Simulation summary

Task: estimate the LAK on r2SCAN geometries result for a Zn atom (bonded to 4 O; 2.43 Å from the defect) at interstitial H (charge -1; as a hydroxyl; nearest metals Zn at 2.4 Å, Zn at 2.4 Å, Zn at 2.4 Å, Zn at 2.4 Å and In at 2.5 Å) in non-crystalline In-Zn oxide of metal composition In:Zn = 1:2 (remark: such values missed their lab check; a learned potential made the glass; it may ionize in a larger cell; metals trap two of the electrons, and in HSE06 such forms are almost never as stable as charge +1).
Answer: quadrupole coupling C_Q of ⁶⁷Zn 22.3 MHz

Task: estimate the LAK on r2SCAN geometries result for a Zn atom (bonded to 4 O; 3.54 Å from the defect) at interstitial H (charge -1; as H on metal; nearest metals Zn at 1.7 Å, Zn at 1.7 Å, Zn at 2.2 Å, Zn at 2.8 Å and Zn at 3.4 Å) in non-crystalline Ga-Zn oxide of metal composition Ga:Zn = 1:5 (remark: such values missed their lab check; a learned potential made the glass; usually not the lowest form at this charge).
Answer: quadrupole coupling C_Q of ⁶⁷Zn 16.7 MHz